DFT results

| Crystal | Symmetry | System | observed | Theory | Remark | Result |
|---|---|---|---|---|---|---|
| monoclinic Bi₂O₃ | - | +2% [100] uniaxial strain, lateral dimensions fixed | unstrained Bi2O3 (β, tetragonal, P-421c): band gap 2.58 eV | HSE06 | - | calculated lowest direct bandgap 3.598 eV |
| Mg₂Co₂Si | P4/mbm | - | - | r2SCAN | - | formation energy -0.11 eV atom⁻¹ |
| hexagonal close-packed Li | - | - | Li (phase not stated): bulk modulus 11.6 GPa (measurement temperature between 1 and 300 K) | HSE06 | - | bulk elastic modulus 13 GPa |
| C₁₂H₁₀Br₂ZnN₂O₄ | P1̄ | - | - | evGW0@r2SCAN | - | calculated band-gap energy 4.89 eV |
| MgScNO | Pbcm | at 1.5 GPa | - | LAK | doubtful | directionally averaged hole effective mass (harmonic mean) 0.529 m0 |
| WNbSeTe3 | P3m1 | +0.75% shear strain between [1-100] and [11-20] | - | r2SCAN+rVV10 | - | density of states within about 0.4 eV of the Fermi energy 0.460 states/eV per atom; total energy per atom referenced to zero strain 0.179 meV per atom; shear stress component 0.293 GPa |
| Mn₃Cu₂Zn₃ | Immm | - | - | LDA | - | density of states within about 0.2 eV of the Fermi energy 0.755 states/eV per atom; spin polarization P close to the Fermi level -43.90 %; largest atomic spin magnetic moment 3.248 Bohr magnetons |
| Lu4Sc2RhO12 | P1 | - | - | vdW-DF-C09 | - | largest atomic spin magnetic moment 1.306 Bohr magnetons |